First-principles data

According to r2SCAN, Nb4Ni4Si7 (space group I4/mmm) has a density ρ of 6.80 g/cm3, a formation energy ΔEcp relative to the most competing phases of -9 meV per atom, a cohesive energy Ec of 5.77 eV/atom and a total density of states (TDOS) at EF of 0.43 per eV per atom.
At the r2SCAN level, TiMo2B2 (space group P4/mbm) shows a density ρ of 7.72 g/cm3, a formation energy ΔEcp relative to the most competing phases of 5 meV per atom, a cohesive energy Ec of 6.35 eV/atom and a total density of states (TDOS) at EF of 0.21 per eV per atom.